a mean-field microkinetic model on r²SCAN+rVV10//rev-vdW-DF2 (worse than guessing on published processes) predicts that thermal ALD of Rh on Rh(111) from Rh(MeCp)(chd), then O2, then CH3OH (doses: 10 Pa for 2 s then 100 Pa for 10 s then 100 Pa for 10 s, with 5 s purges, chd: 1,3-cyclohexadiene) (remark: this model missed its lab check; the model has no sink for the precursor's carbon, so any that stays limits growth; the slab's lower magnetic state isn't used; no growth of Rh, with solid C favoured; that may be false, as this functional puts deposition too far uphill) has a net Rh growth per cycle at 100 °C of 0.00 atoms/nm².